With HSE06 with spin-orbit coupling where it matters, at 300 K, we obtain for TlPaO3 [Pm-3m, cubic] a conduction-band DOS effective mass from HSE06 of 2.79 m0.
With DFT (r2SCAN), we obtain for Cu2ScO4 [C2/c] a mean linear thermal expansion coefficient at 300 K within the full quasi-harmonic approximation (r2SCAN) of 8.3 ×10⁻⁶ K⁻¹ and a percentage of the positive CTE contribution offset by negative-Grüneisen modes at 300 K (r2SCAN) of 0.00 %.
With DFT (r2SCAN), we obtain for MgTaN2 [I41/amd, tetragonal] a magnetic moment of 0.00 μB/atom.
Calculations on Hf2TiN [R-3m] with DFT (r2SCAN) yield a magnetic moment of 0.00 μB/atom.
With the study of doping limits (r2SCAN, against HSE06's band edges), we obtain for MgTi2O2(PO4)2 [P21/c, monoclinic] an E_CBM − E_pin for n-type doping of 0.34 eV and a p-type doping limit above the VBM of 1.89 eV.
With DFT (r2SCAN), we obtain for Na15AgPt8H16F64 [C2, monoclinic] a mean atomic volume of 11.5 Å³ per atom.
Calculations on Dy2NiSb4 [P-4m2] with derived from r2SCAN+rVV10, and from the RPA on the lowest face (on RPBE's orbitals, with r2SCAN+rVV10's relaxation) yield a shear modulus × atomic spacing / surface energy (RPA) of 12.4.
With DFT (r2SCAN), we obtain for Hf5Si3N [P63/mcm, hexagonal] an incompressibility of 173 GPa.
With DFT (r2SCAN), we obtain for Mn5Ga3 [Cmmm] a mean atomic volume of 14.2 Å³ per atom.
With hybrid DFT (HSE06), we obtain for CdGaSbS [R3m, rhombohedral] a theoretical VBM–CBM gap of 0.91 eV.
Calculations on a dilute Rh solute in Hf2GaN [P63/mmc, hexagonal] with DFT (r2SCAN) yield a solution energy of Rh of -0.45 eV, a dissolution energy of rhodium at saturation of 0.96 eV and a volume change per Rh solute atom of -0.1 Å³.
Calculations on Y8Al7SbO24 [P-1, triclinic] with r2SCAN0 yield a mean atomic volume of 10.6 Å³ per atom.
Calculations on tellurium replacing tungsten (TeW) in Zn2WO4 [C2/c, monoclinic] with r2SCAN, against HSE06's band edges yield an acceptor energy level E_A measured from the top of the valence band of 0.52 eV and a depth of the deepest CTL from the closest band edge of 0.52 eV.
Calculations on the (100) surface of CdP4 [P21/c] with DFT (r2SCAN) (remark: on (100), C next to Cd, H to Cd and P) yield a dissociation barrier of adsorbed CH4 (r2SCAN) of 2.07 eV, a dissociative adsorption barrier of gas-phase CH4 (r2SCAN) of 1.952 eV and a DFT-r2SCAN transition-state energy for bond cleavage in CH4 of 1.95 eV.
Calculations on Ca3PbFe12Ti16O48 [R3] with r2SCAN+U yield a mean atomic volume of 10.5 Å³ per atom.
With r2SCANh, we obtain for Zn12W11MoO48 [C2] a theoretical VBM–CBM gap of 4.03 eV.